Simulation summary

According to r²SCAN+rVV10, the etch step *HfF5 + HF(g) → *HfF5-F + H (on 1 O) (HF splitting its H-F bond) on F-covered amorphous HfO2 (6.7 F atoms/nm²) (at a site where one Hf atom starts bonded to F at 1.89, F at 2.06, F at 2.09, F at 2.15, F at 2.16, O at 1.96 Å, 1.19 nm² cell) (remark: one patch of a glass that a learned potential made; one site of one small amorphous model; the surface is metastable, as it has a lower form) has a Hf-F separation at the saddle point (bond formed in the reaction) of 2.22 Å, a F-H separation at the saddle point (bond broken in the reaction) of 1.15 Å and a lower bound on ν‡, the imaginary frequency at the saddle point of 397 cm^-1.
According to r²SCAN+rVV10, the etch step (*N)2(*NH)Hf(NH2) + HF(g) → (*N)2(*NH)HfF + NH3(g) (HF replacing NH2; Hf in place of the reacting Si atom; the site also has a dative bond to *NH) on NH2/NH-terminated β-Si3N4(0001) (6.0 NH2/nm², 6.0 NH/nm²) (simulation box with 1.50 nm² in-plane area) (remark: the saddle covers only a later part of the step; the saddle may be that of another motion) has a Hf-F distance at the transition state (a bond that the reaction forms) of 1.98 Å, a N-H distance at the transition state (a bond that the reaction forms) of 1.02 Å, a scissile F–H bond length in the transition structure of 1.90 Å and a scissile Hf–N bond length in the transition structure of 3.57 Å.